When a two-dimensional crystal of Hf4SSe6Te in Cm, monoclinic (layer number N = 1) is calculated with vdW-DF2, the ionisation energy is 5.49 eV.
When a neutral Co vacancy (16-fold site) in NbCo5 in F-43m (24-atom cell, Nb-rich) is calculated with DFT-PBEsol, the formation energy E_f is 2.04 eV.
We ran DFT-PBEsol on the (101) surface of La2Ni2Ag in P4/mbm (8.5 Å film) and found that its E_surf is 1.10 J/m2.
We ran vdW-DF-cx on MnRuP4 in P2/m, monoclinic (remark: doubtful: it includes the strain energy of another functional's geometry) and found that its ΔE_f is -0.55 eV per atom.
We ran HISS on the (010) surface of TiVO4 in P21/m (9.2 Å film) and found that its electron affinity (EA) is 4.08 eV.
We ran EAM (force field) on the NiAgAl3(11-20) surface in R3m, rhombohedral (5.7 Å thick) and found that its E_surf is 1.15 J/m2.
We ran rVV10 on NbPo2H in R3m, rhombohedral and found that its incompressibility is 44 GPa.
When a neutral S vacancy (site 1 of 3) in NbPtS3Se in Pm (24-atom cell) is calculated with DFT (LDA), the mean density of states in a window of roughly ±0.4 eV centred on E_F is 0.366 states/eV per atom.
When a vanadium-for-Ta substitution in Ta2W2O11 in R-3m, rhombohedral (on 1 of 4 sublattice sites) is calculated with DD-r2SCANH, the computed width of the largest electronic gap close to E_F is 3.614 eV and the computed gap between the highest occupied and lowest unoccupied levels is 3.614 eV.
When a neutral Te-on-In antisite in Ba2InTe4 in P21/m (28-atom cell, from the pure elements) is calculated with SevenNet-l3i5 (machine-learned potential), the formation energy E_f is 1.22 eV.
When Hf3Co in Cmcm is calculated with hybrid DFT (HSE06), the mean density of states in a window of roughly ±0.4 eV centred on E_F is 0.821 states/eV per atom.
When Rh3Co7 in Amm2 is calculated with DFT (r2SCAN), the lowest zone-centre optic mode frequency (negative when imaginary) is 127.9 cm^-1.
We ran r2SCAN+D3(BJ)-ATM on the (010) surface of In2S3 in Fddd (10.7 Å film) and found that its ionisation energy is 6.19 eV.
We ran WC on Ba2Ag3In6 in P-62m, hexagonal (remark: doubtful: it includes the strain energy of another functional's geometry) and found that its ΔE_f is -0.32 eV per atom.
When Rb2LaBiS4 in P2/m, monoclinic is calculated with hybrid DFT (HSE06), the a is 7.324 Å, the lattice parameter b is 4.235 Å and the cell parameter along the c axis is 8.055 Å.
When the Al5Si(10-10) surface in P-62m, hexagonal (12.7 Å thick) is calculated with DFT (LDA), the vacuum work function is 4.35 eV.
When Sr3AlO in Pm-3m, cubic is calculated with LDA (VWN), the mean density of states in a window of roughly ±0.4 eV centred on E_F is 0.687 states/eV per atom.
We ran DFT-PBEsol on Tl2ZrBr6 in C2/m, monoclinic and found that its electron effective mass m* is 1.38 mₑ.
When the RuBiO4(001) surface in P21/c, monoclinic (7.3 Å thick) is calculated with hybrid DFT (HSE06), the ionisation energy is 5.50 eV.
When the LiYPo2(11-20) surface in R-3m, rhombohedral (13.1 Å thick) is calculated with rev-vdW-DF2, the electron affinity (EA) is 3.91 eV.
We ran PET-OMat-S (machine-learned potential) on GaAlBAs3 in Pm, monoclinic and found that its polycrystalline transverse sound velocity is 3.359 km/s and its θ_D from elastic constants is 407.4 K.
When a (110)-oriented film of PtCuAl (~8 Å thick, outermost Cu replaced by Ni) is calculated with DFT-PBEsol, the vacuum work function is 4.78 eV.
We ran DFT (r2SCAN) on Rb8SeSTe2 in P2/m, monoclinic and found that its Hill-averaged shear modulus G_H is 5.89 GPa, its polycrystalline Young's modulus (Hill) is 15.53 GPa, its formation energy referenced to the R-3m phases of Rb4SeTe and Rb4STe is 0.584 meV per atom, its ν_H is 0.318, its longitudinal wave velocity of the polycrystalline aggregate is 2.661 km/s and its polycrystalline transverse sound velocity is 1.375 km/s.
When As substituting for S (next to 1 Mn and 2 Ni) in a sheet of MnNiS4 (1 in 24) is calculated with DFT (r2SCAN), the energy of substitution is 0.95 eV.